DFT results

Calculations on a sheet of MoWS₄ (#7) (1 layer) with HSE06+D3 yield an EA of 3.87 eV.
Calculations on the (010) LiPoO₂Br surface (#11) (8.2 Å film) with DFT (PBEsol) yield an EA of 3.61 eV.
With hybrid DFT (HSE06), we obtain for the (11-20) surface of TlGeSbBr6 (P312) (3.6 Å film) an EA of 3.91 eV.
With r2SCAN+rVV10, we obtain for the (100) surface of CsAg3Se2 (C2/m) (15.2 Å film) an EA of 3.51 eV.
With DFT (r2SCAN), we obtain for Se at the I position in a sheet of SrHI (strontium hydride iodide) (1 in 8) (remark: doubtful) an EA of 5.72 eV.
With hybrid DFT (HSE06), we obtain for the (001) MgLiCl₂Br surface (#11) (9.0 Å film) an EA of 2.69 eV.
Calculations on the (100) surface of Sc2Ga3AlN6 (C2/m) (4.5 Å film) with mBEEF yield an EA of 2.98 eV.
With DFT-LDA, we obtain for a sheet of TlAsS₂ (#2) (2 layers) an EA of 3.93 eV.
Calculations on a sheet of InSe3 (P1) (2 layers) with r2SCAN+D3(BJ) (remark: doubtful) yield an EA of 4.09 eV.
Calculations on the (110) surface of Sr2GeN2 (Cmce) (9.7 Å film) with GAM yield an EA of 2.11 eV.
Calculations on the (010) GaZnAgTe₃ surface (#8) (8.7 Å film) with DFT (r2SCAN) yield an EA of 3.67 eV.
Calculations on the (010) surface of SrCF (C2/m) (4.1 Å film) with vdW-DF3-opt1 yield an EA of 1.75 eV.
Calculations on the (010) surface of NaLiTe (Pnma) (6.8 Å film) with DFT-LDA yield an EA of 2.96 eV.
Calculations on a (10-10) film of RhNaRb₂Br₆ (about 13 Å thick (on the ordered crystal's own axes), with K for the outermost Rb) with DFT (PBEsol) yield an EA of 3.82 eV.
With HSE12, we obtain for the (101) ZnEuSbF surface (#129) (7.7 Å film) (remark: doubtful: this k-mesh is coarse for a metal) an EA of 2.99 eV.
With DFT (PBEsol), we obtain for the (010) IrSiTe surface (#14) (9.4 Å film) an EA of 4.86 eV.
Calculations on the (001) VTlK₂Se₄ surface (#121) (15.3 Å film) with hybrid DFT (HSE06) yield an EA of 3.97 eV.
Calculations on the (110) AuO surface (#88) (9.6 Å film) with MS0 yield an EA of 6.14 eV.
Calculations on the (100) surface of CuTa₂O₆ (copper(II) tantalate) (#44) (11.3 Å film) with DFT (PBEsol) yield an EA of 6.39 eV.
Calculations on the (110) surface of NbN (I41md) (5.1 Å film) with DFT-LDA yield an EA of 3.23 eV.
Calculations on the (001) FePSe surface (#14) (10.6 Å film) with hybrid DFT (HSE06) yield an EA of 4.62 eV.
With r2SCAN+D3(BJ)-ATM, we obtain for the (101) ZrCu₂F₈ surface (#97) (14.1 Å film) an EA of 6.90 eV.
With rev-vdW-DF2, we obtain for a sheet of PdP2S6 (C2) (3 layers) an EA of 5.57 eV.
With BLYP, we obtain for the (010) Cd₂MgSSe₂ surface (#71) (11.0 Å film) an EA of 4.28 eV.
Calculations on the (100) Cd₅Se₄Te surface (#82) (14.6 Å film) with DFT-LDA yield an EA of 5.11 eV.
Calculations on the (112̄0) FeSrO₆I surface (#149) (7.8 Å film) with r2SCAN+rVV10 (remark: not the ground state) yield an EA of 5.75 eV.
With DFT (r2SCAN), we obtain for the (010) Sn₂VBaF₈ surface (#2) (16.5 Å film) an EA of 2.41 eV.
With DFT (PBEsol), we obtain for the (010) HgCd₄S₄Te surface (#8) (4.2 Å film) an EA of 3.80 eV.
With DFT (PBEsol), we obtain for the (010) TlHClBr surface (#8) (7.5 Å film) an EA of 2.76 eV.
With HSE12, we obtain for the (100) Hg₂AgBSe₄ surface (#82) (11.5 Å film) an EA of 4.75 eV.
With HSEsol, we obtain for the (001) surface of CaCoF4 (I41/a) (8.2 Å film) an EA of 2.37 eV.
Calculations on the (11-20) surface of NaLiO2 (P63/mmc) (6.6 Å film) with DFT (PBEsol) yield an EA of 1.81 eV.